UPdBaO6 (space group No. 163)
functional: r2SCAN
mean atomic volume: 16.4 A^3/atom

Co5TaSc4 (space group No. 123)
functional: r2SCAN
mean atomic volume: 15.4 A^3/atom

CuSnTe2 (space group P2/m)
functional: r2SCAN+rVV10
mean atomic volume: 28.2 A^3/atom

Pa2K3RbSe6 (space group No. 12)
functional: r2SCAN+rVV10
mean atomic volume: 32.0 A^3/atom

Ga3Sc9O2 (space group No. 164)
functional: r2SCAN
mean atomic volume: 17.8 A^3/atom

Ca3Ni7Zn2 (space group R-3m)
functional: r2SCAN
mean atomic volume: 14.8 A^3/atom

VHBrCl6 (space group No. 1)
functional: r2SCAN+rVV10
mean atomic volume: 25.4 A^3/atom

Zr6ZnAs2 (space group P-62m)
functional: r2SCAN
mean atomic volume: 20.1 A^3/atom